[DFT (r2SCAN)] Mg1 Ni2 Sb1 (100) surface (Fm-3m, cubic), terminated by half a layer of MgSb, with 2 Ni beneath: mean of the two principal surface stresses (tension positive) = 0.5 N/m
[DFT (r2SCAN)] C2 Pu1 W1 (001) surface (Pnma, orthorhombic), C-terminated, with W beneath: mean of the two principal surface stresses (tension positive) = -1.9 N/m